Calculated properties

hexagonal PdTiNi₂Ge₂ [P6̄m2] by PET-OMat-S (machine-learned potential) → E_form -0.25 eV/atom
Eu3Sn2Se2Te3 [C2/m] by HSE06 hybrid DFT → net spin moment 2.10 μ_B/atom
tetragonal Ba₈LaYS₁₀ [P4] by MACE-MPA-0 (machine-learned potential) → bulk elastic modulus 41 GPa
trigonal Rh₂Mg₂Sn [P3̄m1] by PET-OMAD-S (machine-learned potential) (remark: without LO-TO splitting) → highest optical phonon frequency at Γ 304 1/cm